Calculated properties

Crystal	Space group	Case	Method	Remark	Result
HfO$_2$	No. 29	Lu$_{\mathrm{Hf}}$ center, net spin 2 μB at charge +1 and 1 μB at charge 0	DFT (r2SCAN)	the same atoms are lower as another defect; one charge would lose its carrier to a band	configuration coordinate displacement ΔQ for the +1/0 transition 2.35 amu^½ Å; max. atomic displacement, +1/0 0.11 Å
4H-SiC	-	Vac$_{\mathrm{C}}$–Mg$_{\mathrm{Si}}$ center, on the hexagonal site of Si and the quasi-cubic site of C, net spin 1 μB at charge +1 and 0 μB at charge 0	DD-r²SCAN	-	configuration coordinate displacement ΔQ for the +1/0 transition 0.91 amu^½ Å; max. atomic displacement, +1/0 0.09 Å
diamond cubic Si	Fd-3m	vacancy of Si next to interstitial H, net spin 0 μB at charge +1 and 1 μB at charge 0	hybrid DFT (HSE06)	-	configuration coordinate displacement ΔQ for the +1/0 transition 1.87 amu^½ Å; max. atomic displacement, +1/0 0.21 Å
beta-Si$_3$N$_4$	No. 176	As$_{\mathrm{N}}$ center, on the N site with 3 Si neighbours at a mean 1.74 Å, net spin 1 μB at charge -1 and 0 μB at charge -2, in a metastable form at charge -1	HISS	one charge is never the lowest (negative U)	configuration coordinate displacement ΔQ for the -1/-2 transition 2.20 amu^½ Å; max. atomic displacement, -1/-2 0.33 Å
interstitial H atom near the interface of a Si$_3$N$_4$ layer on Si(001)	-	0.5 Å into the Si from interface 1, bonded to 1 N at charge +1, bonded to 2 Si at charge -1	hybrid DFT (HSE06)	one site in one model; a metastable level; the H stays a proton, with its electrons on the stack's own atoms; this method missed its lab check; includes rebonding	configuration coordinate displacement ΔQ for the 0/-1 transition 9.8 amu^½ Å
O-vacancy defect near the Al$_2$O$_3$–4H-SiC(0001) interface	-	5.4 Å into the amorphous Al2O3 from interface 1, the Si face, (0001), of 4H-SiC against Al2O3, at a site bonded to 3 Al	hybrid DFT (HSE06)	one site in one model; includes a wider rearrangement of the stack; a lower structure may be missing; this method missed its lab check; includes rebonding	configuration coordinate displacement ΔQ for the +2/0 transition 14.6 amu^½ Å
monoclinic ZrO$_2$	-	Re$_{\mathrm{Zr}}$ center, net spin 2 μB at charge -1 and 1 μB at charge -2, in a metastable form at charge -1	HISS	one charge is never the lowest (negative U); the spin is unsure	configuration coordinate displacement ΔQ for the -1/-2 transition 5.38 amu^½ Å; max. atomic displacement, -1/-2 0.37 Å
α-quartz SiO$_2$	-	Na$_{\mathrm{i}}$ center, net spin 0 μB at charge +1 and 1 μB at charge 0	hybrid DFT (HSE06)	one charge is never the lowest (negative U)	configuration coordinate displacement ΔQ for the +1/0 transition 7.29 amu^½ Å; max. atomic displacement, +1/0 0.78 Å